CaBiSbO6 (space group P-31c), at 600 K | r2SCAN | median speed of heat-carrying phonons along the highest-κ direction: 2.3 km s⁻¹ | median τ of heat-carrying phonons along the κ_max direction: 6.5 ps
Ba3P14 (space group P21/c), at 600 K | r2SCAN | median MFP of heat-carrying phonons: 7.2 nm | κ-weighted median phonon speed: 1.7 km s⁻¹ | median lifetime of heat-carrying phonons: 4.2 ps
Ga2(SeO3)3 (space group P63/m) | r2SCAN | one-dimensional rms displacement of Ga atoms at 298 K: 0.094 Å | one-dimensional rms displacement of Se atoms at 298 K: 0.096 Å | one-dimensional rms displacement of O atoms at 298 K: 0.108 Å
AlSiS (space group R-3m), at 300 K | r²SCAN+rVV10 | median group velocity of heat-carrying phonons along the direction of lowest thermal conductivity: 1.9 km s⁻¹ | median relaxation time of heat-carrying phonons along the lowest-κ direction: 75 ps
Mn₂CoSn (space group Imm2) | r2SCAN | Mn-projected ⟨ω_ph⟩: 177 1/cm | Co-projected ⟨ω_ph⟩: 151 1/cm | Sn-projected ⟨ω_ph⟩: 137 1/cm
RhAsP (space group P21/c), holes | HSE06+SOC | S (900 K, doping 1e+18 cm⁻³): 400 uV/K | S (900 K, doping 1e+19 cm⁻³): 429 uV/K | S (900 K, doping 1e+20 cm⁻³): 249 uV/K | S (900 K, doping 1e+21 cm⁻³): 108 uV/K
potassium orthogermanate (K₄GeO₄) (space group P-1), at 300 K | r2SCAN | median MFP of heat-carrying phonons: 5.5 nm | κ-weighted median phonon speed: 2.3 km s⁻¹ | median lifetime of heat-carrying phonons: 2.4 ps
AgVF6 (space group P42/mcm), electrons | r²SCAN+SOC (remark: The undoped crystal's own electrons and holes change the coefficient by 10 μV/K or more up to 10¹⁹ per cm³ at 900 K, and the second set's often at heavier doping and lower temperature too. Those values, of which some even have their sign reversed, hang on the gap, and on giving electrons and holes the same relaxation time. r2SCAN usually makes a gap too narrow. HSE06 gives these bands a gap of 2.40 eV; The electrons are so heavy that they may hop rather than move in bands, which the calculation assumes) | maximum PF/τ at 300 K: 4.7 ×10¹⁰ W/(m K² s) | maximum PF/τ at 600 K: 3.6 ×10¹⁰ W/(m K² s) | maximum PF/τ at 900 K: 2.8 ×10¹⁰ W/(m K² s)